formula; space group; system; theory; remark; result
Rh₂AgGa₂ intermetallic; P4/mbm, tetragonal; -; r²SCAN+D3(BJ)-ATM; -; enthalpy of formation -0.49 eV per atom
MgLa2Rh3Ge4; P-4m2; K substituting for La, 1 in 8; r2SCAN; -; ΔE_sub 3.10 eV
KCuO2; -; (100) film, about 9 Å thick, with Na for the outermost K; HISS; -; calculated energy band gap 3.13 eV
copper germanide; P6₃/mmc, hexagonal; -; PBEsol; -; enthalpy of formation -0.03 eV per atom
Nb3B2; P4/mbm; -; PBEsol; -; electronic DOS in a window of about ±0.4 eV centered on the Fermi energy 0.325 states/eV per atom
chromium gallium fluoride (CrGaF₄); C2/c, monoclinic; silicon on the gallium site, 1 in every 6 substituted; r2SCAN; -; "net magnetic moment of the simulation cell (spin only) 19 μB; maximum local spin moment 3.230 μB"
calcium manganese oxide (CaMn₂O₈); P3̄m1, trigonal; -; r²SCAN+D3(BJ); -; V/N 14.3 Å^3/atom
thallium indium iodide (TlIn₄I₅); Immm, orthorhombic; -; PBEsol; -; compression modulus 18 GPa
Ba₅Au₂Bi intermetallic; Fmmm, orthorhombic; lanthanum on the barium site (14-fold site), 1 in every 20 substituted; AM05; doubtful: it includes the strain energy of another functional's geometry; ΔE_sub 0.71 eV
molybdenum antimonide (Mo₂Sb₃); C2/m, monoclinic; cadmium on the antimony site (site 3 of 3), 1 in every 18 substituted; PET-OMat-S (machine-learned potential); -; ΔE_sub 1.15 eV
Pt₅Cu₄ intermetallic; I4/mmm, tetragonal; (100) surface plane, 12.1-Å-thick slab; r2SCAN; -; "average nearest-neighbor distance ⟨d_NN⟩ 2.596 Å; film thickness (nucleus to nucleus) 10.67 Å; minimum nearest-neighbour distance 2.537 Å"
magnesium cadmium mercury telluride (MgCd₂HgTe₄); P3m1, trigonal; neutral vacancy on the magnesium sublattice, 32-atom supercell, referenced to the pure elements; r²SCAN+D3(BJ); doubtful: it includes the strain energy of another functional's geometry; defect formation enthalpy ΔH_f 4.02 eV
pyrite palladium pernitride (001); Pa3̄, cubic; 4.8-Å-thick slab; r2SCAN; doubtful: the cells may differ in a second way, such as a distortion that only some of them made, so their differences needn't come from the stated change; surface energy -0.01 J/m2
AuPb₃ intermetallic; I4̄2m, tetragonal; (101) surface plane, 8.0-Å-thick slab; HSE06; -; work function Φ 3.71 eV
HfO₈Si₂Ti; Pm, monoclinic; nitrogen on the oxygen site (site 8 of 8), 1 in every 32 substituted; HSE06; -; "lattice parameter a 4.410 Å; b-axis lattice constant 2.894 Å; lattice constant c 9.012 Å; ⟨d⟩ from the doped site to its 3 NNs 1.916 Å; atomic volume change ΔΩ/Ω_0 0.532 %"
UNCl; P4/nmm; Se substituting for Cl, 25% Se; PBEsol; -; "lattice parameter a 3.805 Å; lattice constant c 6.923 Å; ⟨d⟩ from the doped site to its 13 NNs 3.163 Å; atomic volume change ΔΩ/Ω_0 -1.194 %"